{"compound": "In3AlP4", "space_group": "P3m1", "system": "(11-20) surface, 10.2 Å film", "method": "PBEsol", "E_surf [J/m^2]": 0.64}
{"compound": "K2NaAlAs2", "space_group": "Ibam", "system": "(010) surface, 7.6 Å film", "method": "r2SCAN", "remark": "doubtful: it includes the strain energy of another functional's geometry", "E_surf [J/m^2]": 0.19}
{"compound": "B1 ZrC", "system": "(001) surface plane, 11.8 Å thick", "method": "PBE", "E_surf [J/m^2]": 1.59, "experiment": "ZrC (Fm-3m): mean surface energy 0.9 J/m²"}
{"compound": "Cs2PdPt2Se4", "space_group": "Fmmm", "system": "(110) surface, 5.7 Å film", "method": "rev-vdW-DF2", "remark": "doubtful: it includes the strain energy of another functional's geometry", "E_surf [J/m^2]": 0.77}
{"compound": "β-WP2", "system": "(010) surface plane, 16.8 Å thick", "method": "RPBE", "remark": "doubtful: it includes the strain energy of another functional's geometry", "E_surf [J/m^2]": 1.24}
{"compound": "rock-salt HfN", "space_group": "Fm-3m", "system": "(110) surface plane, 9.6 Å thick", "method": "LDA", "remark": "doubtful: it includes the strain energy of another functional's geometry", "E_surf [J/m^2]": 3.35}
{"compound": "VW3", "space_group": "Cmmm", "system": "(010) surface plane, 8.9 Å thick", "method": "PET-MAD-S 1.6 (machine-learned potential)", "E_surf [J/m^2]": 3.44}
{"compound": "KYS2", "space_group": "R-3m", "system": "(11-20) surface plane, 10.1 Å thick", "method": "PET-OMAD-S (machine-learned potential)", "E_surf [J/m^2]": 0.76}
{"compound": "L11 CoPt", "space_group": "R-3m", "system": "(11-20) surface plane, 5.3 Å thick", "method": "CHGNet 0.3.0 (machine-learned potential)", "E_surf [J/m^2]": 1.36}
{"compound": "Mg2SnZnO4", "space_group": "I4mm", "system": "(110) surface plane, 6.5 Å thick", "method": "PBE", "remark": "doubtful: it includes the strain energy of another functional's geometry", "E_surf [J/m^2]": 0.46}
{"compound": "γ-CuI", "space_group": "F-43m", "system": "(110) surface plane, 6.3 Å thick", "method": "PET-OMAD-S (machine-learned potential)", "E_surf [J/m^2]": 0.12}
{"compound": "GeTe", "space_group": "Pnma", "system": "(001) surface plane, 8.5 Å thick", "method": "PET-OMat-S (machine-learned potential)", "E_surf [J/m^2]": 0.14}
{"compound": "Sr2N", "space_group": "R-3m", "system": "(11-20) surface, 5.7 Å film", "method": "PBE", "remark": "doubtful: it includes the strain energy of another functional's geometry", "E_surf [J/m^2]": 0.64}
{"compound": "Al2AsSb", "space_group": "R3m", "system": "(11-20) surface plane, 10.6 Å thick", "method": "PBE", "E_surf [J/m^2]": 0.55}
{"compound": "Cu2Al3", "space_group": "C2/m", "system": "(010) surface plane, 8.7 Å thick", "method": "r2SCAN", "remark": "doubtful: it includes the strain energy of another functional's geometry", "E_surf [J/m^2]": 1.15}
{"compound": "HfMoCN", "space_group": "P3m1", "system": "(11-20) surface plane, 7.4 Å thick", "method": "PET-OMat-S (machine-learned potential)", "E_surf [J/m^2]": 2.46}
{"compound": "Cs2SnBr2I4", "space_group": "Imm2", "system": "(110) surface plane, 6.6 Å thick", "method": "PET-OMat-S (machine-learned potential)", "E_surf [J/m^2]": 0.03}
{"compound": "PbBi", "space_group": "Fm-3m", "system": "(001) surface plane, 6.4 Å thick", "method": "PBEsol", "E_surf [J/m^2]": 0.20}
{"compound": "K4SeTe", "space_group": "R-3m", "system": "(11-20) surface plane, 5.6 Å thick", "method": "MACE-MPA-0 (machine-learned potential)", "E_surf [J/m^2]": 0.21}
{"compound": "hcp Fe", "space_group": "P63/mmc", "system": "(11-20) surface plane, 4.9 Å thick", "method": "SevenNet-l3i5 (machine-learned potential)", "E_surf [J/m^2]": 1.86, "experiment": "Fe (phase not stated): mean surface energy 1.95 J/m² (crystal-vapour)"}
{"compound": "orthorhombic Sr2Ge", "system": "(110) surface plane, 8.8 Å thick", "method": "PBE", "E_surf [J/m^2]": 0.54}
{"compound": "zinc-blende GaP", "space_group": "F-43m", "system": "(110) surface plane, 3.8 Å thick", "method": "PBE+D3", "remark": "doubtful: it includes the strain energy of another functional's geometry", "E_surf [J/m^2]": 0.77, "experiment": "surface energy 1.9 J/m² (zinc-blende, (110) face)"}
{"compound": "anti-rutile Ti2N", "system": "(001) surface plane, 4.5 Å thick", "method": "PET-MAD-S 1.6 (machine-learned potential)", "E_surf [J/m^2]": 3.00}
{"compound": "ZrTiGeSi3", "space_group": "C2", "system": "(100) surface plane, 6.5 Å thick", "method": "LDA", "E_surf [J/m^2]": 1.89}